Computed values

Task: estimate the PBE+D3(BJ) result for a 2D slab of CdI2-type magnesium diiodide in P-3m1, no. 164 (number of layers: 2).
Answer: ⟨dNN⟩ 2.915 Å, geometric thickness (center to center of the outermost atoms) 10.21 Å and mean layer spacing 6.853 Å

Q: What does PBE give for intermetallic PdSn4(110) in Ccce, no. 68 (thickness t = 8.6 Å)?
A: The ⟨dNN⟩ is 2.742 Å, the slab thickness between the outermost nuclei is 7.434 Å and the shortest interatomic distance d_min is 2.717 Å.

Q: What does PBEsol give for a (110) thin film of indium monoantimonide (InSb) (~9 Å thick, outermost Sb replaced by P)?
A: The ⟨dNN⟩ is 2.633 Å, the geometric thickness (center to center of the outermost atoms) is 6.774 Å and the first-neighbor distance from a substitutional site to the film's host atoms is 2.546 Å.

Q: What does PBE give for intermetallic AlMo(010) in Cmmm, no. 65 (thickness t = 8.7 Å)?
A: The ⟨dNN⟩ is 2.651 Å, the slab thickness between the outermost nuclei is 6.713 Å and the shortest interatomic distance d_min is 2.594 Å.

Task: estimate the PBE result for intermetallic CoCu3(110) in Fm-3m, no. 225 (thickness t = 6.1 Å).
Answer: ⟨dNN⟩ 2.453 Å, slab thickness between the outermost nuclei 4.047 Å and shortest interatomic distance d_min 2.425 Å

Q: What does PBE give for a (010) thin film of iron monoboride (FeB) (~7 Å thick, outermost Fe replaced by Co)?
A: The ⟨dNN⟩ is 1.922 Å, the geometric thickness (center to center of the outermost atoms) is 5.778 Å and the first-neighbor distance from a substitutional site to the film's host atoms is 2.038 Å.

Q: What does PBEsol give for intermetallic PdNi5Al6(001) in C2/m, no. 12 (thickness t = 12.3 Å)?
A: The ⟨dNN⟩ is 2.464 Å, the slab thickness between the outermost nuclei is 10.48 Å and the shortest interatomic distance d_min is 2.407 Å.

Task: estimate the PBEsol result for intermetallic CoAl7(110) in P2/m, no. 10 (thickness t = 4.8 Å).
Answer: ⟨dNN⟩ 2.531 Å, slab thickness between the outermost nuclei 3.357 Å and shortest interatomic distance d_min 2.414 Å